Crystal, Case, Functional, Remark, Thermochemical threshold energy at 0 K [eV]
gas-phase dissociative electron attachment e⁻ + AlMe2Cl → AlMeCl⁻ + CH3, -, CCSD(T)//ωB97X-D3(BJ), not checked against measurements, 1.96
the gas-phase dissociative electron attachment e⁻ + CF3OCHF2 → CHF2OCF2 + F⁻, parent molecule: difluoromethyl trifluoromethyl ether, r²SCAN-D4//ωB97X-D3(BJ), not checked against measurements, 2.00
gas-phase dissociative ionization e⁻ + B(CH2Ph)Cl2 → B(CH2Ph)Cl⁺ (rearranged) + Cl + 2 e⁻, -, PBE0-D3(BJ)//ωB97X-D3(BJ), not checked against measurements, 11.34
gas-phase AlCl⁺ production via e⁻ + AlCl(AsH3) → AlCl⁺ + AsH3 + 2e⁻, -, CCSD(T)//ωB97X-D3(BJ), not checked against measurements, 9.29
gas-phase dissociative electron attachment e⁻ + FeCp(SiH3)(CO)2 → Fe(SiH3)(CO)2⁻ + Cp, -, ωB97M-V//ωB97X-D3(BJ), not checked against measurements; the double hybrid and the other functionals disagree; spin-contaminated, 2.29
gas-phase electron-impact dissociative ionization PdI2 + e⁻ → I⁺ + PdI + 2e⁻, -, ωB97M-V//ωB97X-D3(BJ), "not checked against measurements; includes a large, rough spin-orbit shift", 11.64
the gas-phase dissociative ionization e⁻ + Nb(NtBu)(NEt2)2 → Nb(NEt2)2 + NtBu⁺ (rearranged) + 2 e⁻, -, ωB97M-V//ωB97X-D3(BJ), not checked against measurements, 11.35
gas-phase electron-impact dissociative ionization SeO2Br2 + e⁻ → Br⁺ + SeO2Br + 2e⁻, -, PBE0-D3(BJ)//ωB97X-D3(BJ), not checked against measurements, 13.24
gas-phase dissociative electron attachment e⁻ + GaH2(OiPr) → GaH2 + OiPr⁻, -, ωB97M-V//ωB97X-D3(BJ), not checked against measurements, 2.31
gas-phase dissociative ionization e⁻ + TaF4(SMe) → TaF4 + SMe⁺ + 2 e⁻, -, ωB97M-V//ωB97X-D3(BJ), not checked against measurements, 12.41
gas-phase dissociative electron attachment e⁻ + Mo(NtBu)2(NMe2)2 → Mo(NtBu)2(NMe2) + NMe2⁻, -, PBE0-D3(BJ)//ωB97X-D3(BJ), not checked against measurements, 2.72
"gas-phase dissociative electron attachment e⁻ + 1,4-C6H4(NH2)2 → C6H7N2 (SMILES [NH]c1ccc(N)cc1) + H⁻", "parent molecule: 1,4-diaminobenzene", CCSD(T)//ωB97X-D3(BJ), not checked against measurements, 2.96
gas-phase electron-impact dissociative ionization Pt(PF3) + e⁻ → PF3⁺ + Pt + 2e⁻, -, B2GP-PLYP-D3(BJ)//ωB97X-D3(BJ), "not checked against measurements; includes a large, rough spin-orbit shift; a ground state's spin is unsure", 14.34
the gas-phase dissociative electron attachment e⁻ + MoCpCl(CO)3 → MoCp(CO)3⁻ + Cl, -, PBE0-D3(BJ)//ωB97X-D3(BJ), not checked against measurements, 0.58
dissociative electron capture by BaH to give Ba + H⁻ in the gas phase, -, B2GP-PLYP-D3(BJ)//ωB97X-D3(BJ), not checked against measurements, 1.39
gas-phase ion-pair formation e⁻ + GeCl3(OiPr) → GeCl3⁻ + OiPr⁺ (rearranged) + e⁻, -, B2GP-PLYP-D3(BJ)//ωB97X-D3(BJ), not checked against measurements, 5.61
gas-phase ion-pair formation e⁻ + InBr3(NCMe) → InBr2(NCMe)⁺ + Br⁻ + e⁻, NCMe: acetonitrile, PBE0-D3(BJ)//ωB97X-D3(BJ), not checked against measurements, 6.62
electron-attachment-induced NH2 loss from gas-phase TiCl2(NH2)2 giving TiCl2(NH2)⁻, -, CCSD(T)//ωB97X-D3(BJ), not checked against measurements; a large triples correction, 2.44
the gas-phase ion-pair formation e⁻ + RuH3 → RuH2⁺ (rearranged) + H⁻ + e⁻, -, r²SCAN-D4//ωB97X-D3(BJ), not checked against measurements, 9.63
gas-phase dissociative ionization e⁻ + Ge(CH2tBu)Cl3 → GeCl3 + CH2tBu⁺ (rearranged) + 2 e⁻, -, B2GP-PLYP-D3(BJ)//ωB97X-D3(BJ), not checked against measurements, 9.77
dissociative electron capture by gaseous TiHF2 to give TiHF⁻ and atomic fluorine, -, r²SCAN-D4//ωB97X-D3(BJ), not checked against measurements; a ground state's spin is unsure, 5.81
gas-phase AlCl⁺ production via e⁻ + AlCl(NH3) → AlCl⁺ + NH3 + 2e⁻, -, r²SCAN-D4//ωB97X-D3(BJ), not checked against measurements, 9.48
"gas-phase reaction e + TiCl3(O2CH) → O2CH⁺ + TiCl3⁻ + e (ion-pair formation, rearranged cation)", -, r²SCAN-D4//ωB97X-D3(BJ), not checked against measurements, 9.99
the gas-phase dissociative electron attachment e⁻ + SiF2(SH) → SiF(SH) + F⁻, -, ωB97M-V//ωB97X-D3(BJ), not checked against measurements, 1.12
the gas-phase dissociative ionization e⁻ + Ru(OAc) → Ru + OAc⁺ (rearranged) + 2 e⁻, -, CCSD(T)//ωB97X-D3(BJ), not checked against measurements; an atom's spin-orbit lowering may be too small, 11.34
gas-phase dissociative ionization e⁻ + Si(nPr)(OMe)2 → Si(OMe)2⁺ + nPr + 2 e⁻, -, r²SCAN-D4//ωB97X-D3(BJ), not checked against measurements, 9.90
gas-phase dissociative electron attachment e⁻ + AsH2Et → AsH2⁻ + C2H5, -, PBE0-D3(BJ)//ωB97X-D3(BJ), not checked against measurements, 1.34
the gas-phase dissociative ionization e⁻ + Cu(NHMe) → Cu + NHMe⁺ (rearranged) + 2 e⁻, -, B2GP-PLYP-D3(BJ)//ωB97X-D3(BJ), not checked against measurements, 8.13
Br⁻ production by DEA to gas-phase NbOBr3 with NbOBr2 as the neutral fragment, -, CCSD(T)//ωB97X-D3(BJ), not checked against measurements; some of this molecule's thresholds have a large triples correction, 0.52
gas-phase ion-pair formation e⁻ + Sn(OMe)4 → Sn(OMe)3⁻ + OCH3⁺ (rearranged) + e⁻, -, PBE0-D3(BJ)//ωB97X-D3(BJ), not checked against measurements, 7.23
gas-phase ion-pair formation e⁻ + SiCl3(NMe2) → SiCl3⁻ + NMe2⁺ + e⁻, -, B2GP-PLYP-D3(BJ)//ωB97X-D3(BJ), "not checked against measurements; a ground state's spin is unsure; the ion is taken intact, though it has a lower isomer", 10.12
the gas-phase dissociative electron attachment e⁻ + AlMe(OH2) → Al(OH2)⁻ (rearranged) + CH3, -, r²SCAN-D4//ωB97X-D3(BJ), not checked against measurements, -0.06